Simulation summary

Within RPBE//rev-vdW-DF2, the reaction Rh(hfac)(CO)2(g) + 3 O3(g) + 9/2 H2(g) → Rh(s) + CF3CHO(g) + CO2(g) + 3 CO(g) + 3 O2(g) + CH4(g) + H2O(g) + 3 HF(g) (hfac: hexafluoroacetylacetonate) (remark: this method missed its lab check, putting depositions too far uphill) is found to have an electronic energy change of the reaction, ΔE of -11.57 eV, a reaction free energy at 200 °C with each gas at 1 bar of -14.89 eV, a reaction free energy at 300 °C with each gas at 1 bar of -15.67 eV and a reaction free energy at 400 °C with each gas at 1 bar of -16.43 eV. the reaction 1/2 [Cu(Me-amd)]2(g) + 7/2 [AlH(CH3)2]2(g) → CuAl2(s) + Al(Me-amd)(CH3)2(g) + 4 Al(CH3)3(g) + 7/2 H2(g) (Me-amd: N,N'-dimethylacetamidinate) was studied in RPBE//rev-vdW-DF2 (remark: this method missed its lab check, putting depositions too far uphill), where its electronic energy change of the reaction, ΔE equals -0.37 eV, its reaction free energy at 200 °C with each gas at 1 bar equals -3.72 eV, its reaction free energy at 300 °C with each gas at 1 bar equals -4.36 eV and its reaction free energy at 400 °C with each gas at 1 bar equals -5.00 eV. deposition of solid Mo from gaseous MoO2F2 and CH3OH by MoO2F2 + 3 CH3OH → Mo + 3 HCHO + 2 H2O + 2 HF, with all other species gaseous was studied in RPBE//rev-vdW-DF2 (remark: this method missed its lab check, putting depositions too far uphill), where its electronic energy change of the reaction, ΔE equals 3.96 eV, its reaction free energy at 200 °C with each gas at 1 bar equals 1.72 eV, its reaction free energy at 300 °C with each gas at 1 bar equals 1.32 eV and its reaction free energy at 400 °C with each gas at 1 bar equals 0.92 eV. the reaction of gaseous TaI5 with 3 Al(CH3)3(g) to give solid Al3Ta, 2 C2H6(g) and 5 CH3I(g) was studied in optB88-vdW//rev-vdW-DF2 (remark: this method missed its lab check, putting depositions too far uphill), where its electronic energy change of the reaction, ΔE equals 1.54 eV, its reaction free energy at 200 °C with each gas at 1 bar equals 0.77 eV, its reaction free energy at 300 °C with each gas at 1 bar equals 0.59 eV and its reaction free energy at 400 °C with each gas at 1 bar equals 0.41 eV. the reaction ZrF4(g) + 4 SiCl4(g) + 8 H2(g) → ZrSi2(s) + 2 SiF2(g) + 16 HCl(g) was studied in rev-vdW-DF2 (remark: this method missed its lab check, putting depositions too far uphill), where its electronic energy change of the reaction, ΔE equals 14.38 eV, its reaction free energy at 200 °C with each gas at 1 bar equals 10.30 eV, its reaction free energy at 300 °C with each gas at 1 bar equals 9.46 eV and its reaction free energy at 400 °C with each gas at 1 bar equals 8.63 eV. the reaction Co(EtCp)2(g) + 2 SiCl4(g) + 9 H2(g) → CoSi2(s) + 7 C2H4(g) + 8 HCl(g) was studied in optB88-vdW//rev-vdW-DF2 (remark: this method missed its lab check, putting depositions too far uphill), where its electronic energy change of the reaction, ΔE equals 6.77 eV, its reaction free energy at 200 °C with each gas at 1 bar equals 4.06 eV, its reaction free energy at 300 °C with each gas at 1 bar equals 3.38 eV and its reaction free energy at 400 °C with each gas at 1 bar equals 2.74 eV. Within RPBE//rev-vdW-DF2, the reaction WCl6(g) + 6 SiH(CH3)3(g) → W(s) + 6 SiCl(CH3)3(g) + 3 H2(g) (remark: this method missed its lab check, putting depositions too far uphill) is found to have an electronic energy change of the reaction, ΔE of -4.61 eV, a reaction free energy at 200 °C with each gas at 1 bar of -5.77 eV, a reaction free energy at 300 °C with each gas at 1 bar of -5.99 eV and a reaction free energy at 400 °C with each gas at 1 bar of -6.22 eV. Within rev-vdW-DF2, the reaction 2 Ni(iPr-dad)2(g) + 3 Al(C2H5)3(g) → Ni2Al3(s) + 8 CH3CCH(g) + 9 C2H4(g) + 8 HCN(g) + 33/2 H2(g) (iPr-dad: 1,4-diisopropyl-1,4-diazabutadiene) (remark: this method missed its lab check, putting depositions too far uphill) is found to have an electronic energy change of the reaction, ΔE of 37.70 eV, a reaction free energy at 200 °C with each gas at 1 bar of 6.84 eV, a reaction free energy at 300 °C with each gas at 1 bar of 1.50 eV and a reaction free energy at 400 °C with each gas at 1 bar of -3.84 eV.